DFT results

At the r2SCAN ΔSCF level, C on N's site next to Ge on Al's site in wurtzite AlN (P63mc) (charge -2, atom: Ge with 1 C at 1.96 Å and 2 N at 2.06 Å, part of the defect) (remark: such values missed their lab check) shows a Ge 2p core-level shift with respect to Ge_Al in the +1 charge state of -3.78 eV, an initial-state contribution to the Ge 2p core-level shift relative to substitutional Ge on the Al site in charge state +1 of -3.39 eV and a final-state relaxation contribution to the Ge 2p BE shift (reference: Ge on the Al sublattice at charge +1) of -0.39 eV.
According to r2SCAN ΔSCF, a pair made of a germanium-for-lanthanum substitution and a zirconium-for-lanthanum substitution in hexagonal lanthanum oxide (No. 164) (charge +2, atom: Ge with 4 O at 1.76 to 1.81 Å, part of the defect) (remark: such values missed their lab check) has a Ge 2p core-level shift with respect to Ge_La in the +1 charge state of 0.02 eV, an initial-state contribution to the Ge 2p core-level shift relative to substitutional Ge on the La site in charge state +1 of 0.02 eV and a final-state relaxation contribution to the Ge 2p BE shift (reference: Ge on the La sublattice at charge +1) of 0.00 eV.
According to r2SCAN ΔSCF, a pair made of a substitutional bismuth dopant and a substitutional nitrogen dopant in germanium (at the measured lattice, charge 0, atom: Ge with 1 N at 1.95 Å and 3 Ge at 2.44 to 2.54 Å, 2.0 Å from the defect) (remark: such values missed their lab check; one k-point can split like atoms by about 0.3 eV) has a Ge 2p BE shift vs. pristine crystal of 0.47 eV, an initial-state Ge 2p binding-energy shift with respect to the pristine crystal of 0.35 eV and a final-state contribution to the Ge 2p core-level shift relative to the perfect crystal of 0.12 eV.
According to PBEsol ΔSCF on r2SCAN geometries, a pair made of a gallium-for-aluminum substitution and a germanium-for-aluminum substitution in alpha-alumina (charge -1, atom: Ge with 6 O at 2.07 to 2.30 Å, part of the defect) (remark: such values missed their lab check) has a Ge 2p core-level shift with respect to Ge_Al in the +1 charge state of -2.93 eV.
According to r2SCAN ΔSCF, a pair made of a germanium-for-yttrium substitution and a silicon-for-yttrium substitution in cubic yttrium oxide (No. 206) (charge 0, on the Y site with 6 O at 2.25 to 2.33 Å and the Y site with 6 O at 2.28 Å, atom: Ge with 3 O at 1.89 to 2.04 Å, part of the defect) (remark: such values missed their lab check) has a Ge 2p core-level shift with respect to Ge_Y in the +1 charge state of -1.77 eV, an initial-state contribution to the Ge 2p core-level shift relative to substitutional Ge on the Y site in charge state +1 of -1.65 eV and a final-state relaxation contribution to the Ge 2p BE shift (reference: Ge on the Y sublattice at charge +1) of -0.12 eV.
At the HSE06 ΔSCF level, a Ge atom (bonded to 2 Ge at 2.45 to 2.46 Å and 1 Si at 2.52 Å; 2.1 Å from the defect's centre; 6.3 Å into the Si0.5Ge0.5 from the interface) at a Ge vacancy (charge 0; 7.8 Å into the Si0.5Ge0.5 from the interface) in a stack of pseudomorphic Si0.5Ge0.5 on Si(001) (remark: atoms' shifts narrowly missed their lab check; one small model of the interface) shows a defect-induced shift in the Ge 2p binding energy of the same atom of -0.06 eV.
At the HSE06 ΔSCF level, a Ge atom (bonded to 2 Si at 2.41 to 2.58 Å and 2 Ge at 2.45 to 2.46 Å; 4.2 Å from the defect's centre; 7.7 Å into the Si0.5Ge0.5 from the other interface) at interstitial H (charge -1; 7.9 Å into the Si0.5Ge0.5 from the interface) in a stack of SiO2/Si0.5Ge0.5(001) stack with the Si0.5Ge0.5 coherently strained to silicon (remark: atoms' shifts narrowly missed their lab check; one small model of the interface; the alloy is an ordered stand-in) shows a Ge 2p XPS peak shift towards higher binding energy from the mean peak position inside defect-free Si0.5Ge0.5 of -0.71 eV.
At the HSE06 ΔSCF on r2SCAN geometries level, a platinum-for-germanium substitution in rutile germanium dioxide (No. 136) (charge 0, atom: Ge with 6 O at 1.86 to 1.92 Å, 2.9 Å from the defect) (remark: such values missed their lab check) shows a Ge 2p BE shift vs. pristine crystal of -0.16 eV.
At the r2SCAN ΔSCF level, Ge on Si's site next to interstitial Li in alpha-quartz SiO2 (P3221) (charge -1, atom: Ge with 3 O at 1.86 to 1.94 Å, part of the defect) (remark: such values missed their lab check) shows a Ge 2p core-level shift with respect to Ge_Si in the 0 charge state of -3.08 eV, an initial-state contribution to the Ge 2p core-level shift relative to substitutional Ge on the Si site in charge state 0 of -2.86 eV and a final-state relaxation contribution to the Ge 2p BE shift (reference: Ge on the Si sublattice at charge 0) of -0.22 eV.
According to r2SCAN ΔSCF on HSE06 geometries, a Ge atom (bonded to 1 H at 1.51 Å, 1 O at 1.76 Å and 2 Ge at 2.43 to 2.45 Å; 0.9 Å into the Ge from the interface) in a stack of GeO2/Ge(001) interface (remark: atoms' shifts narrowly missed their lab check; one small model of the interface) has an EB − ⟨EB⟩ for Ge 2p (average taken inside the Ge layer) of 0.38 eV.